Calculated properties

| formula | symmetry | system | theory | remark | result |
|---|---|---|---|---|---|
| TiMoSe<sub>2</sub>S<sub>2</sub> | P-6m2 | m/n superlattice, m = 2, n = 2 | DFT (PBE) | - | theoretical band gap 0.00 eV |
| SnGeTeSe | Cm | m/n superlattice, m = 2, n = 2 | TPSS | doubtful: the gap is so narrow that the bands may be inverted | hole mass (harmonic mean over directions) 0.131 m_e |
| GeSb<sub>2</sub>Se<sub>4</sub> | - | 2D sheet | DFT-LDA | doubtful | ionization potential 4.92 eV |
| LaYSc<sub>2</sub>O<sub>6</sub> | P-3m1 | m/n superlattice, m = 1, n = 1 | MACE-MPA-0 (machine-learned potential) | - | volume 14.5 Å³/atom |
| Cu<sub>2</sub>InGaO<sub>4</sub> | P-6m2 | m/n superlattice, m = 2, n = 2 | DFT-LDA | doubtful | hole mass (harmonic mean over directions) 1.705 m_e |
| YScAlN<sub>3</sub> | P2/c | m/n superlattice, m = 2, n = 2 | DFT (PBEsol) | - | density 4.960 g/cm³; mean distance to the nearest neighbour 2.170 Å; lattice constant a 7.753 Å; lattice constant b 6.338 Å; lattice constant c 5.529 Å; β of the conventional cell 90.45 ° |
| Fe2Co3Ni3 | P-4m2 | - | DFT (PBEsol) | - | magnetic moment 1.53 μB/atom |
| Au<sub>2</sub>AgIn | Pmm2 | - | WC | - | volume 18.3 Å³/atom |
| WSSe | - | sheet, two layers, parallel, S over a hollow | PBE+D3(BJ) | doubtful | electron affinity 3.28 eV |
| Al2 As1 Ga1 In1 P2 Sb1 | Pm, monoclinic | 1/1 superlattice | PET-MAD-S 1.6 (machine-learned potential) | - | transverse speed of sound in a polycrystal 2.822 km/s; elastic Debye temperature 322.3 K |
| nickel(II) selenide | R3m | - | WC | - | density of states within about 0.4 eV of the Fermi level 0.573 states/eV per atom |
| tantalum(IV) sulfide | - | 2D sheet, double layer, 180° relative rotation, S facing a hollow of the other layer | optB86b-vdW | - | density of states within about 0.2 eV of the Fermi level 0.745 states/eV per atom |
| WMoS<sub>4</sub> | P-6m2 | - | rev-vdW-DF2 | - | formation energy -1.01 eV/atom |
| NiClBr | - | 2D sheet, bilayer, one layer rotated by 180°, Cl directly above Cl | MS2 | - | magnetic moment 0.67 μB/atom |
| ZrNbCN | Pmmm | m/n superlattice, m = 3, n = 3 | DFT (PBE) | - | volume 11.8 Å³/atom |
| TiTaMo | Imma | - | DFT (PBEsol) | - | lattice constant a 5.075 Å; lattice constant b 5.321 Å; lattice constant c 7.318 Å; density 10.91 g/cm³; mean distance to the nearest neighbour 2.713 Å; mean distance from Ta to its 16 nearest neighbours 3.077 Å |